gaseous Al(MeCp)Me2 (name: dimethyl(methylcyclopentadienyl)aluminium) was studied in G0W0@ωB97X-D3(BJ)//ωB97X-D3(BJ) (remark: not checked against measurements), where its binding energy of occupied level 8 (counted from the highest, with levels of like energy grouped) equals 13.4 eV, its binding energy of occupied level 9 (counted from the highest, with levels of like energy grouped) equals 13.7 eV, its binding energy of occupied level 10 (counted from the highest, with levels of like energy grouped) equals 14.1 eV, its binding energy of occupied level 11 (counted from the highest, with levels of like energy grouped) equals 14.8 eV, its binding energy of occupied level 12 (counted from the highest, with levels of like energy grouped) equals 15.1 eV and its binding energy of occupied level 13 (counted from the highest, with levels of like energy grouped) equals 16.9 eV.